Computed values

Compound, Space group, Case, Theory, Remark, Result, expt.
CoPdNi4, Cmmm, -, SevenNet-0 (machine-learned potential), -, volume 11.7 Å³ per atom, -
rock-salt TaC, Fm-3m, "Cd substituting for Ta, 1 in 27", HSE06, -, ΔE_sub 5.40 eV, -
VMn5Ga4, P4/mmm, -, r2SCAN, doubtful, net magnetization 1.26 Bohr magnetons per atom, -
In2Ga2PSb3(11-20), P3m1, slab thickness = 4.3 Å, r²SCAN+D3(BJ)-ATM, -, E_surf 0.48 J/m2, -
Co2AgCu(11-20), R-3m, slab thickness = 5.2 Å, PET-OMat-S (machine-learned potential), -, E_surf 1.37 J/m2, -
PdTa2Te6, C2/m, "neutral Ta vacancy, 27-atom cell, from the pure elements", SCAN+rVV10, doubtful: it includes the strain energy of another functional's geometry, ΔE_f 2.93 eV, -
CaYAgS3, P21/m, "(001) surface, 8.8 Å film", HSE06, -, calculated band gap E_g 2.28 eV, -
Tl3TeO3F3, R3, "zinc-on-thallium substitution (next to 3 F and 3 O), sublattice concentration 1/9", r2SCAN, -, calculated largest gap near E_F 1.252 eV; calculated energy gap between occupied and unoccupied states 0.419 eV, -
Ti2InN, P63/mmc, -, HSE06, -, calculated band gap E_g 0.00 eV, "band gap = 0 eV (Cr2AlC type, a metal, no gap)"
Mg3Y3CuZn2, P-62m, -, HISS, -, density of states within about 0.2 eV of the Fermi energy 0.575 states/eV per atom, -
thortveitite-type In2Ge2O7, -, "erbium-on-indium substitution, sublattice concentration 1/6", mTASK, -, net spin magnetization integrated over the cell 3 μ_B; maximum atom-resolved spin moment 2.879 μ_B, -
ScPtAgIn(110), F-43m, slab thickness = 11.6 Å, r²SCAN+SOC, -, electron work function 4.17 eV, -
ScAgTe2O8, Cmmm, -, revTPSS, -, calculated band gap E_g 0.00 eV, -
A15 Nb3Pt, Pm-3n, "Y substituting for Nb, 1 in 24", HSEsol, -, density of states within about 0.4 eV of the Fermi energy 0.729 states/eV per atom, -
CdHgSSe, P3m1, -, HSE06, -, calculated E_g^dir 0.761 eV, -
Rh7In3(110), C2/m, slab thickness = 7.7 Å, r2SCAN, -, E_surf 1.88 J/m2, -